* Sr2Pd2Al in Fdd2, r2SCAN structure, axes c < a < b: PBEsol ballistic conductance per unit area across the (111) plane 0.232 ×10¹⁵ S/m²
* amorphous SiO2 with 4.1 OH/nm², reaction EtOH → OEt* + H* (by O-H scission, opening one of the surface's Si-O bonds; EtOH = ethanol), 1.45 nm² supercell, gas pressure 10 Pa: transition-state theory on optB88-vdW//r2SCAN+rVV10 (remark: r2SCAN+rVV10 missed its lab check on sticking probabilities; a lower path may exist; one patch of a glass that a learned potential made; the slab has a lower form; with estimated vibrations) common logarithm of the forward reaction rate coefficient (per second, from the adsorbed state) at 250 °C -0.2
* vacancy-compensated Mg-doped Pca2₁ ZrO2, Mg on 3.12% of cation sites and vacancies on 1.56% of O sites, (001)-oriented film at -1% epitaxial strain, biaxial, one Zr31MgO63 special quasirandom structure, uniform switching in which polar layers become spacers and vice versa: r2SCAN (remark: the same calculation in r2SCAN+rVV10 missed its lab check; real films switch at far lower fields) intrinsic switching field from the maximum slope of the energy path, forward 8.7 MV/cm, Ec,int from the path's maximum slope, backward direction 6.6 MV/cm
* gas-phase dissociative electron attachment e⁻ + Mg(SMe)2 → Mg(SMe)⁻ + SMe: r2SCAN-D4//ωB97X-D3(BJ) (remark: not checked against measurements) thermodynamic threshold energy at 0 K 1.81 eV